Computed values

When YBiF6 (P-6) is calculated with r²SCAN, the volume per atom is 14.2 A^3/atom.

We ran r²SCAN on Fe4IrP (P-3m1) and found that its largest site-resolved magnetic moment is 2.94 Bohr magnetons, its magnetization is 1.78 T, its Fermi-level spin polarization magnitude is 5 % and its energy change from FM to the most stable non-FM ordering is 79.2 meV per magnetic atom.

We ran r²SCAN on CuTaS2 (R3m) and found that its incompressibility is 135 GPa.

We ran HSE on LuAM (Lu4Al2O9) and found that its volume per atom is 13.0 A^3/atom.